| formula | space group | functional | result |
|---|---|---|---|
| MgTaNi2 | P4/mmm | r2SCAN | mean Bader effective charge QB of Mg 1.54 e; mean Bader effective charge QB of Ta 0.91 e; mean Bader effective charge QB of Ni -1.23 e |
| Na3Cu2SbO6 | C2/m | r²SCAN+U | magnitude of the Cu spin magnetic moment with spin-orbit coupling 0.69 Bohr magnetons |
| potassium orthovanadate | I-42m | HSE06 | calculated bandgap energy 5.19 eV |
| Tl3Er2TmS6 | C2/m | r²SCAN+rVV10 | mean Bader effective charge QB of Tl 0.62 e; mean Bader effective charge QB of Er 1.96 e; mean Bader effective charge QB of Tm 1.97 e; mean Bader effective charge QB of S -1.29 e |
| KScGe2Br8 | P-1 | r²SCAN+rVV10 | hole band mass in a direction inclined at 22° to [100] 1.8 mₑ; effective hole mass at 24 degrees from the direction perpendicular to the a–c plane 2.9 mₑ; effective mass of holes in a direction inclined at 19° to [101] 10 mₑ |
| BaYFe2O5 | P4/mmm | HSE06 | size of the largest magnetic moment inside any iron atomic sphere 3.74 Bohr magnetons |
| EuNpO4 | R-3m | r2SCAN | NN Np–O separation 2.08 Å; NN Eu–O separation 2.39 Å |
| Ti4SnO10 | P-1 | r2SCAN | Ti 3d electron count per atom (filled states) 1.9; band center ε_3d − E_VBM of occupied Ti states -3.58 eV; Sn 5s electron count per atom (filled states) 0.6; band center ε_5s − E_VBM of occupied Sn states -6.89 eV; Sn 5p electron count per atom (filled states) 0.8; band center ε_5p − E_VBM of occupied Sn states -4.51 eV |
| PdC10N2H8I2Cl2 | P-1 | r²SCAN+rVV10 | electron effective mass along the c axis 0.99 mₑ; me* (6° from a*) 13 mₑ; effective mass of electrons at an angle of 6° to the crystallographic b axis 50 mₑ |
| SrRh6SbAs3 | P-6m2 | r2SCAN | calculated bandgap energy 0.00 eV |
| ScNiRuIn | Pmmm | r2SCAN | Sc 3d electron count per atom (filled states) 1.8; mean energy of the filled scandium 3d states measured from the Fermi level -2.48 eV; Ni 3d electron count per atom (filled states) 8.9; mean energy of the filled nickel 3d states measured from the Fermi level -1.90 eV; Ru 4d electron count per atom (filled states) 7.6; mean energy of the filled ruthenium 4d states measured from the Fermi level -2.20 eV |
| YSc2Zr | C2/m | r2SCAN | density of electronic states at εF 1.06 per eV per atom |
| Na2AuBi | Cmcm | r²SCAN+rVV10 | electron band mass 0.21 mₑ |
| ErP | Fm-3m | r2SCAN | mean Bader atomic volume of erbium 15.3 Å3; mean Bader atomic volume of phosphorus 28.7 Å3 |
| BaFe2Se3 | Pmc2_1 | r²SCAN+rVV10 | formation energy -1.09 eV atom⁻¹ |
| K3AcPu2O9 | P3m1 | r2SCAN | NN Pu–O separation 1.98 Å; NN Ac–O separation 2.40 Å; NN K–O separation 2.99 Å |